Calculated properties

Y-Sc-Zn compound Y3ScZn4 [R-3m, No. 166]; r²SCAN; imaginary part of the interband dielectric function at 3 eV 14; imaginary part of the interband dielectric function at 5 eV 5.5
D022 HfAl3 [I4/mmm]; r²SCAN; imaginary part of the interband dielectric function at 3 eV 32; imaginary part of the interband dielectric function at 5 eV 12
praseodymium iron phosphide (PrFe4P12) [Im-3, No. 204]; r²SCAN; imaginary part of the interband dielectric function at 0.5 eV 16; imaginary part of the interband dielectric function at 0.75 eV 4.9; imaginary part of the interband dielectric function at 1 eV 3.7; imaginary part of the interband dielectric function at 1.25 eV 1.7; imaginary part of the interband dielectric function at 1.5 eV 2.9; imaginary part of the interband dielectric function at 2 eV 14
lanthanum copper silicide (La3Cu2Si3) [Cmcm, No. 63]; r²SCAN; imaginary part of the interband dielectric function at 3 eV 12; imaginary part of the interband dielectric function at 5 eV 9.1
zirconium oxide (Zr4O) [R-3, No. 148]; r²SCAN; imaginary part of the interband dielectric function at 3 eV 16; imaginary part of the interband dielectric function at 5 eV 7.8
Mg-Ga-Al compound MgGa2Al2 [I4/mmm, No. 139]; r²SCAN; imaginary part of the interband dielectric function at 0.5 eV 26; imaginary part of the interband dielectric function at 0.75 eV 28; imaginary part of the interband dielectric function at 1 eV 20; imaginary part of the interband dielectric function at 1.25 eV 8.3; imaginary part of the interband dielectric function at 1.5 eV 8.0; imaginary part of the interband dielectric function at 2 eV 29
Pd-In-Al compound Pd2In2Al [P-3m1, No. 164]; r²SCAN; imaginary part of the interband dielectric function at 0.5 eV 17; imaginary part of the interband dielectric function at 0.75 eV 16; imaginary part of the interband dielectric function at 1 eV 11; imaginary part of the interband dielectric function at 1.25 eV 13; imaginary part of the interband dielectric function at 1.5 eV 17; imaginary part of the interband dielectric function at 2 eV 17
Ti-Ni-Rh-Pt compound TiNiRhPt [Pmmm, No. 47]; r²SCAN; imaginary part of the interband dielectric function at 0.5 eV 14; imaginary part of the interband dielectric function at 0.75 eV 22; imaginary part of the interband dielectric function at 1 eV 29; imaginary part of the interband dielectric function at 1.25 eV 34; imaginary part of the interband dielectric function at 1.5 eV 39; imaginary part of the interband dielectric function at 2 eV 51
yttrium palladium antimonide (YPd7Sb2) [I4/mmm, No. 139]; r²SCAN; imaginary part of the interband dielectric function at 0.5 eV 38; imaginary part of the interband dielectric function at 0.75 eV 30; imaginary part of the interband dielectric function at 1 eV 28; imaginary part of the interband dielectric function at 1.25 eV 21; imaginary part of the interband dielectric function at 1.5 eV 23; imaginary part of the interband dielectric function at 2 eV 25
Sr-Au-Al compound SrAu3Al3 [Pmmn, No. 59]; r²SCAN; imaginary part of the interband dielectric function at 3 eV 11; imaginary part of the interband dielectric function at 5 eV 5.6
Hf-Cu-Zn compound HfCu6Zn5 [Cmmm, No. 65]; r²SCAN; imaginary part of the interband dielectric function at 3 eV 12; imaginary part of the interband dielectric function at 5 eV 7.2
Ti-Ni-Ru compound Ti2NiRu [P4/mmm, No. 123]; r²SCAN; imaginary part of the interband dielectric function at 0.5 eV 65; imaginary part of the interband dielectric function at 0.75 eV 50; imaginary part of the interband dielectric function at 1 eV 29; imaginary part of the interband dielectric function at 1.25 eV 23; imaginary part of the interband dielectric function at 1.5 eV 22; imaginary part of the interband dielectric function at 2 eV 23
Fe-Pd compound FePd2 [I4/mmm, No. 139]; r²SCAN; imaginary part of the interband dielectric function at 0.5 eV 48; imaginary part of the interband dielectric function at 0.75 eV 29; imaginary part of the interband dielectric function at 1 eV 20; imaginary part of the interband dielectric function at 1.25 eV 28; imaginary part of the interband dielectric function at 1.5 eV 29; imaginary part of the interband dielectric function at 2 eV 22
Ca-Ga-Al compound Ca3Ga3Al [C2/m, No. 12]; r²SCAN; imaginary part of the interband dielectric function at 3 eV 12; imaginary part of the interband dielectric function at 5 eV 5.4
barium silver zinc germanide (Ba2AgZn3Ge4) [P-4m2, No. 115]; r²SCAN; imaginary part of the interband dielectric function at 0.5 eV 74; imaginary part of the interband dielectric function at 0.75 eV 43; imaginary part of the interband dielectric function at 1 eV 22; imaginary part of the interband dielectric function at 1.25 eV 11; imaginary part of the interband dielectric function at 1.5 eV 8.6; imaginary part of the interband dielectric function at 2 eV 16
Sc-Ta-Fe-Ru compound ScTaFeRu [P4mm, No. 99]; r²SCAN; imaginary part of the interband dielectric function at 3 eV 23; imaginary part of the interband dielectric function at 5 eV 15
Na-Cd-In compound NaCdIn2 [Cmcm, No. 63]; r²SCAN; imaginary part of the interband dielectric function at 0.5 eV 28; imaginary part of the interband dielectric function at 0.75 eV 41; imaginary part of the interband dielectric function at 1 eV 48; imaginary part of the interband dielectric function at 1.25 eV 40; imaginary part of the interband dielectric function at 1.5 eV 41; imaginary part of the interband dielectric function at 2 eV 26
Ca-Ni-Bi compound Ca4Ni3Bi8 [P-4m2, No. 115]; r²SCAN+rVV10; imaginary part of the interband dielectric function at 3 eV 4.9; imaginary part of the interband dielectric function at 5 eV 7.2
La6AsP2Te3 [C2/m]; r²SCAN+rVV10; imaginary part of the interband dielectric function at 3 eV 5.8; imaginary part of the interband dielectric function at 5 eV 8.7
Y-Cu-Zn compound YCu8Zn4 [I4/mmm, No. 139]; r²SCAN; imaginary part of the interband dielectric function at 0.5 eV 111; imaginary part of the interband dielectric function at 0.75 eV 79; imaginary part of the interband dielectric function at 1 eV 56; imaginary part of the interband dielectric function at 1.25 eV 32; imaginary part of the interband dielectric function at 1.5 eV 19; imaginary part of the interband dielectric function at 2 eV 9.6
Ca-Pt-Sn compound Ca2Pt3Sn [R-3m, No. 166]; r²SCAN; imaginary part of the interband dielectric function at 0.5 eV 80; imaginary part of the interband dielectric function at 0.75 eV 56; imaginary part of the interband dielectric function at 1 eV 34; imaginary part of the interband dielectric function at 1.25 eV 22; imaginary part of the interband dielectric function at 1.5 eV 21; imaginary part of the interband dielectric function at 2 eV 14
Sr-Ag-Ga compound Sr3Ag3Ga8 [Immm, No. 71]; r²SCAN; imaginary part of the interband dielectric function at 0.5 eV 36; imaginary part of the interband dielectric function at 0.75 eV 27; imaginary part of the interband dielectric function at 1 eV 30; imaginary part of the interband dielectric function at 1.25 eV 26; imaginary part of the interband dielectric function at 1.5 eV 34; imaginary part of the interband dielectric function at 2 eV 24
La5AsS4 [I4/mmm, No. 139]; r²SCAN+rVV10; imaginary part of the interband dielectric function at 3 eV 3.5; imaginary part of the interband dielectric function at 5 eV 5.1
Ni6BP2 [P-62m, No. 189]; r²SCAN; imaginary part of the interband dielectric function at 3 eV 14; imaginary part of the interband dielectric function at 5 eV 8.0